Simulation summary

Q: What does r²SCAN give for MgZn2TeO6 [C2/c]?
A: The average Bader charge of Mg is 1.77 e, the average Bader charge of Zn is 1.35 e, the average Bader charge of Te is 3.40 e and the average Bader charge of O is -1.31 e.

Q: What does r²SCAN give for Ta3W2Mo [P4/mmm]?
A: The bare conduction-electron plasma energy Ep is 7.61 eV, the minimum unscreened plasma energy over polarizations is 7.12 eV, the lowest volume plasmon energy Ep is 15.11 eV, the localized surface plasmon resonance quality factor −ε1/ε2 at 633 nm is 0.21, the solar absorptance of an opaque sample is 35 % and the daylight transmittance of a 10 nm film is 28 %.

Q: What does r²SCAN give for orthorhombic BaCa2Si6 [Immm, No. 71]?
A: The bare conduction-electron plasma energy Ep is 2.44 eV, the minimum unscreened plasma energy over polarizations is 2.09 eV, the lowest volume plasmon energy Ep is 13.06 eV, the solar absorptance of an opaque sample is 53 %, the daylight transmittance of a 10 nm film is 34 % and the energy width ΔE of the hyperbolic window is 0.00 eV.

Task: estimate the r²SCAN result for hexagonal CaTa4O11 [P6_322, No. 182].
Answer: rigidity modulus 57.0 GPa, Young's modulus 155 GPa, lateral contraction ratio ν 0.36, calculated density 7.58 g/cm3, bulk modulus (K) 188 GPa and universal anisotropy 3.3
Experiment gives it a density of 7.6 g/cm³ (X-ray density).

Task: estimate the r2SCAN+U result for triclinic Bi2MnCrO6 [P1, No. 1].
Answer: electron density-of-states effective mass 1.1 m₀, NC (300 K) 2.8e+19 per cm³, energy separation to the next conduction band of the same spin 1.67 eV, energy of the opposite-spin conduction band minimum above the CBM 1.51 eV, hole eff. mass 2.5 m₀ and DOS effective mass m*_DOS (holes) 3.9 m₀

Q: What does r²SCAN give for tetragonal Ti8N5 [P-4m2, No. 115]?
A: The Ti 3d projected DOS at the Fermi level (states/eV per Ti atom) is 0.72 and the N 2p projected DOS at the Fermi level (states/eV per N atom) is 0.072.

Q: What does r²SCAN give for tetragonal Sr3ScIn12 [P4/mmm, No. 123]?
A: The interband contribution to ε2 at 0.5 eV is 103, the interband contribution to ε2 at 0.75 eV is 76, the interband contribution to ε2 at 1 eV is 56, the interband contribution to ε2 at 1.25 eV is 41, the interband contribution to ε2 at 1.5 eV is 31 and the interband contribution to ε2 at 2 eV is 16.

Task: estimate the r²SCAN result for orthorhombic LaPt4Ga [Cmmm, No. 65].
Answer: bare conduction-electron plasma energy Ep 4.34 eV, minimum unscreened plasma energy over polarizations 4.13 eV, lowest volume plasmon energy Ep 12.68 eV, localized surface plasmon resonance quality factor −ε1/ε2 at 633 nm 0.22, solar absorptance of an opaque sample 37 % and daylight transmittance of a 10 nm film 23 %

Task: estimate the r²SCAN result for monoclinic zinc azide (Zn(N3)2) [C2, No. 5].
Answer: electric field gradient Vzz at Zn 3.71 ×10²¹ V/m², η of the EFG at Zn 0.53, Zn NQCC (absolute value) 10.9 MHz and Zn NQR frequency ν_NQR (highest line) 3.13 MHz

Q: What does r²SCAN give for monoclinic Sc2CoSi3 [Cm, No. 8]?
A: The formation energy from the elements is -0.65 eV atom⁻¹.

Q: What does r²SCAN give for ScZrAu4 [P4/mmm]?
A: The rigidity modulus is 54.5 GPa, the Young's modulus is 146 GPa, the lateral contraction ratio ν is 0.34, the calculated density is 13.8 g/cm3, the bulk modulus (K) is 146 GPa and the universal anisotropy is 2.0.

Task: estimate the r²SCAN result for tetragonal BaIr2Ga2B [P4/mmm, No. 123].
Answer: Ga NQCC (absolute value) 1.85 MHz, Ga NQR frequency ν_NQR (highest line) 0.926 MHz, electric field gradient Vzz at B 2.29 ×10²¹ V/m², η of the EFG at B 0.00, B NQCC (absolute value) 2.25 MHz and B NQR frequency ν_NQR (highest line) 1.12 MHz

Q: What does r2SCAN+rVV10 give for C8H10Cd2N4O10S [P-1]?
A: The C11 is 59.1 GPa, the C12 is 8.9 GPa, the C13 is 13.6 GPa, the C22 is 31.3 GPa, the C23 is 19.9 GPa and the C33 is 65.3 GPa.

Q: What does r²SCAN give for monoclinic ZnInAl [P2_1/m, No. 11]?
A: The per-atom electron population of the occupied Al(3p) states is 2.6 and the occupied Al 3p band center relative to the Fermi level is -4.01 eV.

Task: estimate the r²SCAN result for triclinic CoNi2Pt6 [P-1, No. 2].
Answer: Ni NQCC (absolute value) 9.99 MHz and Ni NQR frequency ν_NQR (highest line) 5.47 MHz

Q: What does r2SCAN+rVV10 give for orthorhombic RbYZnS3 [Cmcm, No. 63]?
A: The electric field gradient Vzz at Zn is -4.67 ×10²¹ V/m², the η of the EFG at Zn is 0.13, the Zn NQCC (absolute value) is 13.8 MHz and the Zn NQR frequency ν_NQR (highest line) is 4.12 MHz.

Task: estimate the r²SCAN result for orthorhombic Sc2Pt3Si2 [Pbam, No. 55].
Answer: Sc 3d projected DOS at the Fermi level (states/eV per Sc atom) 0.25, Pt 5d projected DOS at the Fermi level (states/eV per Pt atom) 0.090 and Si 3p projected DOS at the Fermi level (states/eV per Si atom) 0.13

Task: estimate the r²SCAN result for tetragonal Rh2CuInB [P4/mmm, No. 123].
Answer: C11 376 GPa, C12 134 GPa, C13 94.6 GPa, C33 317 GPa, C44 31.5 GPa and C66 100 GPa

Q: What does r²SCAN give for orthorhombic DyMnGe [Pnma, No. 62]?
A: The average Bader charge of Dy is 1.44 e, the average Bader charge of Mn is 0.21 e and the average Bader charge of Ge is -1.65 e.

Q: What does r²SCAN give for trigonal ScHfCu2Ge2 [P3m1, No. 156]?
A: The average interband dielectric loss factor ε″ over the 800–2500 nm band is 18.

Q: What does r²SCAN give for orthorhombic Pt5Cu6Au [Cmmm, No. 65]?
A: The Pt 5d projected DOS at the Fermi level (states/eV per Pt atom) is 0.55, the Cu 3d projected DOS at the Fermi level (states/eV per Cu atom) is 0.26 and the Au 5d projected DOS at the Fermi level (states/eV per Au atom) is 0.13.

Q: What does r²SCAN give for tetragonal Ti5AlSb2 [I4/mcm, No. 140]?
A: The per-atom electron population of the occupied Sb(5p) states is 3.8 and the occupied Sb 5p band center relative to the Fermi level is -3.82 eV.

Q: What does r2SCAN+rVV10 give for monoclinic La6NiRu2Cl3 [C2/m, No. 12]?
A: The optical reflectivity R at 450 nm is 40 %, the optical reflectivity R at 550 nm is 40 %, the optical reflectivity R at 633 nm is 38 % and the optical reflectivity R at 650 nm is 37 %.

Task: estimate the r²SCAN result for trigonal Ca3Al3SbSi2O14 [P321, No. 150].
Answer: Al NQCC (absolute value) 7.45 MHz, Al NQR frequency ν_NQR (highest line) 2.22 MHz, electric field gradient Vzz at Sb -3.83 ×10²¹ V/m², η of the EFG at Sb 0.00, Sb NQCC (absolute value) 50.3 MHz and Sb NQR frequency ν_NQR (highest line) 15.1 MHz